First-principles data

Hf on In's site next to interstitial O in InGaZnO4 (space group P2/m) (with its cations ordered, on the In site with 6 O neighbours at a mean 2.19 Å, net spin 1 μB at charge +2 and 0 μB at charge +1) was studied in HSE06 hybrid DFT (remark: such values missed their lab check), where its effective phonon energy (charge +2, along the +2/+1 configuration coordinate) equals 27 meV, its relaxation energy (charge +1, from the geometry of charge +2) equals 1.52 eV, its Huang Rhys factor (charge +1, from the geometry of charge +2) equals 44, its effective phonon energy (charge +1, along the +2/+1 configuration coordinate) equals 31 meV and its emission width at 0 K (electron capture at charge +2) equals 0.55 eV.